{"compound": "Mo transport along the (101̄1)/[12̄10] symmetric tilt grain boundary in hexagonal close-packed Ru", "method": "r2SCAN", "remark": "this method missed its lab check", "activation energy including any defect formation (along [1-210]) [eV]": 3.89, "activation energy including any defect formation (along [10-1-2]) [eV]": 4.56, "activation energy in the easiest direction minus the bulk's [eV]": -1.37, "activation energy in the easiest direction minus the bulk's, plus the segregation energy [eV]": -1.59}
{"compound": "Cl diffusion along the Σ17 (530)[001] symmetric tilt grain boundary in bcc Mo", "method": "RPBE", "remark": "the same calculation in r2SCAN missed its lab check", "activation energy including any defect formation (along [001]) [eV]": 1.47, "activation energy including any defect formation (along [3-50]) [eV]": 2.16, "activation energy in the easiest direction minus the bulk's [eV]": -1.52, "activation energy in the easiest direction minus the bulk's, plus the segregation energy [eV]": -3.29}
{"compound": "Nb diffusion within the Σ5 symmetric tilt grain boundary with (210) boundary plane and [001] tilt axis in fcc Rh", "method": "r2SCAN", "remark": "this method missed its lab check", "activation energy including any defect formation (along [001]) [eV]": 2.17, "activation energy including any defect formation (along [1-20]) [eV]": 2.43, "activation energy in the easiest direction minus the bulk's [eV]": -1.50, "activation energy in the easiest direction minus the bulk's, plus the segregation energy [eV]": -1.61}
{"compound": "Al diffusion along the Σ5 (001) twist grain boundary in fcc Cu", "method": "PBEsol", "remark": "the same calculation in r2SCAN missed its lab check; may depend on the cell's width", "activation energy including any defect formation (along [-130]) [eV]": 0.92, "activation energy in the easiest direction minus the bulk's [eV]": -1.06, "activation energy in the easiest direction minus the bulk's, plus the segregation energy [eV]": -1.19}